First-principles data

The C_O–Li_i center in baddeleyite-type hafnium oxide (charge 0, spin 1/2, on the O site with 4 Hf at a mean 2.20 Å, about C1 symmetry, nucleus: O with 4 Hf at 2.16 to 2.28 Å, 2.64 Å from the atom with the most spin) was studied in DD-PBE0 on HSE06 geometries, where its isotropic ¹⁷O HFCC equals -11.5 MHz, its ¹⁷O anisotropic HFCC A_aniso (A∥ = A_iso + 2A_aniso) equals -5.41 MHz and its site spin magnetisation (Voronoi-cell integration) equals 0.032 electrons.